DFT results

BaSn2 (space group P-3m1)
functional: DFT (r2SCAN)
formation energy: -0.70 eV per atom

yttrium scandium zirconium oxide YScZrO5 (space group P31m)
functional: DFT (r2SCAN)
formation energy: -3.83 eV per atom

AlGeBi (space group Pm)
functional: r2SCAN+rVV10
formation energy: 0.06 eV per atom

AuAl5Si4 (space group Pmma)
functional: DFT (r2SCAN)
formation energy: 0.00 eV per atom

WSb2Se5 (space group P1)
functional: r2SCAN+rVV10
formation energy: -0.37 eV per atom

barium carbonate (space group P-62m)
functional: DFT (r2SCAN)
formation energy: -2.06 eV per atom
experimental value: BaCO3 (Pnma): formation enthalpy = -1216 kJ/mol (298 K)

titanium indium germanide TiIn2Ge (space group P4/nmm)
functional: DFT (r2SCAN)
formation energy: -0.17 eV per atom

tetragonal PdO (space group P42/mmc)
functional: hybrid DFT (HSE06)
formation energy: -0.55 eV per atom
experimental value: formation enthalpy = -115 kJ/mol, or -0.596 eV/atom

Ti-Mo-Mn compound Ti3MoMn4 (space group Im-3m)
functional: DFT (r2SCAN)
formation energy: -0.08 eV per atom

Sr2ZnO2(SeO4) (space group P21/c)
functional: DFT (r2SCAN)
formation energy: -2.01 eV per atom

nickel copper carbide Ni2CuC2 (space group P-3m1)
functional: DFT (r2SCAN)
formation energy: 0.15 eV per atom

Fe2Co3Al (space group Cmmm)
functional: DFT (r2SCAN)
formation energy: -0.32 eV per atom

Sr2Al5 (space group Cmcm), no spin
functional: DFT (r2SCAN)
formation energy: -0.26 eV per atom

CaTiVCoCu (space group Cmcm)
functional: DFT (r2SCAN)
formation energy: -0.04 eV per atom

manganese nitride Mn3N (space group Amm2)
functional: DFT (r2SCAN)
formation energy: -0.32 eV per atom
experimental value: Mn3N (phase not stated): formation enthalpy = -31.2 kcal/mol (298 K)

RuSiO4 (space group P1)
functional: DFT (r2SCAN)
formation energy: -2.06 eV per atom